First-principles data

Calculations on the reaction PFBr₂(g) + e⁻ → PBr₂⁺(g) + F(g) + 2e⁻ with CCSD(T)//ωB97X-D3(BJ) (remark: not checked against measurements) yield a thermochemical threshold at 0 K of 13.27 eV.